Simulation summary

An O atom (bonded to 2 In and 2 Zn; 3.00 Å from the defect) at an O vacancy holding one H (charge -1; as H on metal; the missing O was bonded to 1 Ga and 2 Zn; nearest metals Zn at 2.0 Å, Zn at 2.0 Å, Ga at 2.1 Å, In at 2.6 Å and Ga at 3.3 Å) in amorphous In-Ga-Zn oxide (In:Ga:Zn = 5:1:3) was studied in HSE06 on r²SCAN geometries (remark: such values missed their lab check; a learned potential made the glass; metals trap two of the electrons, and in HSE06 such forms are almost never as stable as charge +1), where its C_Q (e²qQ/h) of ¹⁷O equals 2.61 MHz.

An O atom (bonded to 1 In and 2 Ga; 3.10 Å from the defect) at an O vacancy holding one H (charge -1; as H on metal; the missing O was bonded to 1 In and 2 Ga; nearest metals Ga at 1.9 Å, In at 2.0 Å, Ga at 2.4 Å, Ga at 3.4 Å and Ga at 3.6 Å) in amorphous In-Ga oxide (In:Ga = 1:5) was studied in HSE06 on r²SCAN geometries (remark: such values missed their lab check; a learned potential made the glass; metals trap two of the electrons, and in HSE06 such forms are almost never as stable as charge +1), where its C_Q (e²qQ/h) of ¹⁷O equals 5.08 MHz.

Within LAK on r²SCAN geometries, an O atom (bonded to 2 In and 2 Zn; 3.74 Å from the defect) at interstitial H (charge +1; as a hydroxyl; nearest metals Zn at 2.1 Å, Zn at 2.4 Å, In at 2.6 Å, In at 2.7 Å and Zn at 2.7 Å) in amorphous In-Zn-O with In:Zn = 1:3 (remark: such values missed their lab check; a learned potential made the glass; includes a lasting rearrangement of the glass) is found to have a C_Q (e²qQ/h) of ¹⁷O of 3.13 MHz.

Within DFT (r2SCAN), an O atom (bonded to 2 Ga and 1 Zn; 2.99 Å from the defect) at an O vacancy (charge +2; the missing O was bonded to 1 In, 1 Ga and 2 Zn; nearest metals Zn at 2.2 Å, In at 2.5 Å, Ga at 2.7 Å, Zn at 3.0 Å and In at 3.5 Å) in amorphous InGaZnO4 cooled from the melt at 3 K/ps (remark: such values missed their lab check; a learned potential made the glass; includes a lasting rearrangement of the glass) is found to have a C_Q (e²qQ/h) of ¹⁷O of 4.38 MHz and an EFG tensor asymmetry of 0.69.

Within r²SCAN with semicore states, an O atom (bonded to 1 Ga and 3 Zn at 1.86 to 2.09 Å) in amorphous In-Ga-Zn oxide (In:Ga:Zn = 1:1:2) (defect-free, quenched sample 6) (remark: such values missed their lab check; a learned potential made the glass) is found to have a C_Q (e²qQ/h) of ¹⁷O of -1.60 MHz.

An O atom (bonded to 1 Ga and 2 Zn; 3.14 Å from the defect) at interstitial H (charge -1; as H on metal; nearest metals Zn at 1.7 Å, In at 1.8 Å, Ga at 2.8 Å, In at 3.2 Å and Zn at 3.2 Å) in amorphous oxide with a metal composition of In:Ga:Zn = 1:3:2 was studied in LAK on r²SCAN geometries (remark: such values missed their lab check; a learned potential made the glass; the structure isn't a minimum in HSE06; usually not the lowest form at this charge), where its C_Q (e²qQ/h) of ¹⁷O equals 4.45 MHz.

An O atom (bonded to 2 In and 1 Ga; 3.38 Å from the defect) at interstitial H (charge +1; as a hydroxyl; nearest metals In at 2.6 Å, In at 2.8 Å, In at 2.8 Å, In at 3.0 Å and Ga at 3.1 Å) in amorphous In-Ga-Zn oxide (In:Ga:Zn = 2:1:1) was studied in HSE06 on r²SCAN geometries (remark: such values missed their lab check; a learned potential made the glass), where its C_Q (e²qQ/h) of ¹⁷O equals 5.93 MHz.

Within DFT (r2SCAN), an O atom (bonded to 1 Ga and 2 Zn; 3.72 Å from the defect) at interstitial H (charge +1; as a hydroxyl; nearest metals Zn at 2.5 Å, Zn at 2.5 Å, Zn at 2.5 Å, Ga at 3.2 Å and Ga at 3.2 Å) in amorphous oxide with a metal composition of In:Ga:Zn = 1:2:1 (remark: such values missed their lab check; a learned potential made the glass) is found to have a C_Q (e²qQ/h) of ¹⁷O of 3.11 MHz and an EFG tensor asymmetry of 0.43.